Calculated properties

Calculations on MnZrSe₄ in P2/m with r²SCAN+rVV10 yield a minimum interlayer atom–atom distance of 3.66 Å.

Calculations on ordered ScI₀.₅Br₁.₅ in C2/m with r²SCAN+rVV10 yield a minimum interlayer atom–atom distance of 3.71 Å.

With r²SCAN+rVV10, we obtain for SbTe in Imm2 a minimum interlayer atom–atom distance of 3.96 Å.

With r²SCAN+rVV10, we obtain for TaVTe₃ in C2/m a minimum interlayer atom–atom distance of 3.87 Å.

Calculations on InZrI₆ in C2 with r²SCAN+rVV10 yield a minimum interlayer atom–atom distance of 4.13 Å.

With r²SCAN+rVV10, we obtain for K2UBr6 in P-31m a minimum interlayer atom–atom distance of 3.92 Å.

With r²SCAN+rVV10, we obtain for NbNiS2 in P21/c a minimum interlayer atom–atom distance of 3.48 Å.

Calculations on Tl₂Co₃F₈ in C2/m with r²SCAN+U+rVV10 yield a minimum interlayer atom–atom distance of 2.92 Å.